F7Lu2Tl (Cmmm, No. 65) / PBEsol / θD from elastic constants 254.3 K
Cd3S2Te (Fdd2, No. 43), selenium incorporated on the sulfur sublattice (SeS) (site 3 of 3), 1 in 8 / r2SCAN+D3(BJ) (remark: doubtful: it includes the strain energy of another functional's geometry) / ΔE_sub 0.2 eV
Br2CaClIn(110) surface (Cmcm, No. 63), 12.2 Å film / HSE06 / calculated bandgap energy 3.8 eV
RuCoCu2Al5 (Imm2), (010) surface, 18.5 Å film / PBEsol / WF 4.3 eV
Ge3Si3N8 (Cc), neutral Si vacancy (site 1 of 3), 28-atom cell, from the pure elements / LAK (remark: doubtful: it includes the strain energy of another functional's geometry) / ΔEf 11.7 eV
spinel Ga2O4Zn, carbon incorporated on the zinc sublattice (CZn), 1 in 4 / r²SCAN / cell length a 8.389 Å / avg. dopant–NN distance (4 neighbors) 1.986 Å / ΔV/V (per-atom volumes) 2.059 %
NbVW2O10 (C2) / r²SCAN (remark: doubtful: differences from other cells or methods may come from unequal k-meshes, smearings or other settings) / largest local spin magnetic moment μ_spin 1.355 Bohr magnetons
Al5CuIrNi3 (P4mm, No. 99), neutral aluminum antisite on the nickel site (AlNi) (next to 8 Al), 40-atom cell / r2SCAN+rVV10 / average DOS within approximately ±0.4 eV of the Fermi level 0.269 states/eV per atom
PtRh, slab cut parallel to the (10-11) plane, about 9 Å thick ({533} on the underlying cubic axes), with Ni for the outermost Pt / r²SCAN (remark: doubtful) / WF 4.9 eV
AgCuZnGeTe4 (I-4), Au substituting for Ag, 1 in 4 / r2SCAN+SOC / average DOS within approximately ±0.4 eV of the Fermi level 0.139 states/eV per atom
CaO6Ru2(11-20) surface (P-31m, No. 162), 5.2 Å film / PBEsol+DMFT / calculated bandgap energy 0.0 eV
ordered Mg0.5Zn0.5Sc(110) surface (P4mm, No. 99), 6.6 Å film / HSEsol / calculated bandgap energy 0.0 eV
MoSn2 (I4/mcm, No. 140), neutral vacancy on the molybdenum sublattice (VMo), 24-atom cell, Mo-rich / PBEsol / ΔEf 0.9 eV
CsRb2CdF5 (Immm) / SevenNet-l3i5 (machine-learned potential) / θD from elastic constants 203.0 K
AlAs3B2(100) surface (I-4m2, No. 119), 3.5 Å film / r²SCAN / mean nearest-neighbor separation 2.057 Å / film thickness t from the outermost nuclear positions 5.026 Å / minimum interatomic distance 1.957 Å
GaGe3Ti2, slab cut parallel to the (010) plane, about 11 Å thick (on the ordered crystal's own axes), with Zr for the outermost Ti / PBEsol / mean nearest-neighbor separation 2.623 Å / thickness d from the bottommost to the topmost atom 9.596 Å / nearest-neighbour separation between a substitutional atom and the host film 2.669 Å
AuCuLa2, slab cut parallel to the (110) plane, about 8 Å thick (on the ordered crystal's own axes), with Pt for the outermost Au / PBEsol / mean nearest-neighbor separation 2.790 Å / thickness d from the bottommost to the topmost atom 6.655 Å / nearest-neighbour separation between a substitutional atom and the host film 2.638 Å
Ni2RhSc3 (P4/mmm, No. 123) / PET-OMat-S (machine-learned potential) / V/N 16 Å³ per atom
Co3Pd (I4/mmm, No. 139) / LDA+SOC / total magnetic moment per atom 1.3 Bohr magnetons per atom
Au2In3Sb (P-4m2, No. 115) / LDA (remark: doubtful: it includes the strain energy of another functional's geometry) / heat of formation -0.2 eV per atom
wurtzite MgSe, sulfur incorporated on the selenium sublattice (SSe), 2.78% S / sX-LDA / calculated widest band gap in the vicinity of the Fermi level 3.117 eV / calculated highest occupied to lowest unoccupied eigenvalue gap 3.117 eV; vs experimental value: undoped MgSe (zinc blende, F-43m): band gap = 4.05 eV (300 K)
fluorite-type PtSn2(110) surface, 11.4 Å film / WC (remark: doubtful: it includes the strain energy of another functional's geometry) / E_surf 0.7 J/m²
MoP2Ti2 (P4/mbm, No. 127) / BLYP / heat of formation -0.8 eV per atom
Lu2O3(0001) surface (R-3c, No. 167), 9.8 Å film / r²SCAN / ionisation energy 3.4 eV